Calculated properties

## BaAgPdF6 in P1
r2SCAN shifted to the HSE06 gap results
refractive index for 589 nm light polarised at an angle of 26° to the a-axis: 1.82
RI at 589 nm (vibration direction 33° from b): 1.88
RI at 589 nm (20° from the c axis): 1.90